Calculated properties

r2SCAN on r2SCAN+rVV10 geometries predicts that a surface O atom (bonded to H, and to C of the adsorbate; donating an H bond to O; 1.0 Å above the adsorbate-free surface's top heavy atom) beside reacted HCHO (turned into CH3O2 (with OH from the slab, on Si)) on silanol-terminated α-quartz SiO$_2$(0001) slab (geminal SiOH: 9.7 nm⁻²) (0.70 nm⁻² coverage) (remark: other products may be lower) has a Bader atomic charge q(O) in the electronic ground state of -1.25 e and an O Bader charge (core-hole state, incl. hole charge) of -0.74 e.
r2SCAN on r2SCAN+rVV10 geometries predicts that a surface O atom (bonded to H and 2 Hf; 0.1 Å above the adsorbate-free surface's top heavy atom) beside reacted EtSH (split into C2H5S (on Hf) and H (on O)) on pristine (001) facet of m-HfO$_2$ (0.95 nm⁻² coverage) (remark: the surface is metastable, as it has a lower form; other products may be lower) has a Bader atomic charge q(O) in the electronic ground state of -1.38 e and an O Bader charge (core-hole state, incl. hole charge) of -1.02 e.